Computed values

DFT-r2SCAN predicts that a (10-11)-oriented Sc3SnN2 surface (#194) has a surface energy per unit area of 1.49 J/m^2.